Computed values

Within r2SCAN, AgCr4NiTe8 in F-43m (remark: doubtful) is found to have a density of states within about 0.4 eV of the Fermi level of 0.409 states/eV per atom, a spin polarisation near the Fermi level of 36.31 % and a largest spin moment on one atom of 3.231 μB.
orthorhombic intermetallic NbTa5 in #65 was studied in r2SCAN, where its density of states within about 0.4 eV of the Fermi level equals 1.303 states/eV per atom.
trigonal SnSiTe3 in #162 was studied in HSE06, where its density of states within about 0.4 eV of the Fermi level equals 0.292 states/eV per atom.
trigonal ordered TiS1.5Se0.5 in #164 was studied in LDA, where its density of states within about 0.4 eV of the Fermi level equals 0.303 states/eV per atom.
triclinic intermetallic Pt5Sn in #2 was studied in LDA, where its density of states within about 0.4 eV of the Fermi level equals 0.808 states/eV per atom.
Within PBEsol, tetragonal titanium aluminum nitride Ti3AlN in #127 is found to have a density of states within about 0.4 eV of the Fermi level of 0.848 states/eV per atom.
Within r2SCAN, V in Im-3m is found to have a density of states within about 0.4 eV of the Fermi level of 1.611 states/eV per atom, a Drude plasma energy (mean over directions) of 8.210 eV and a resistivity times mean free path, ρλ (mean over directions) of 3.528 10⁻¹⁶ Ω m². In the lab, it shows a plasma energy of 4.92 eV (from infrared Drude fit, optical).
tetragonal intermetallic TaNbWZn in #139 was studied in PBEsol, where its density of states within about 0.4 eV of the Fermi level equals 0.508 states/eV per atom, its shear modulus (Hill average) equals 92.91 GPa, its Young's modulus (Hill average) equals 242.1 GPa, its highest zone-centre vibration of the computed cell equals 236.1 cm⁻¹, its energy of mixing from Nb2WZn and Ta2WZn in the P4/mmm structure equals 0.367 meV/atom and its Poisson's ratio (Hill average) equals 0.303.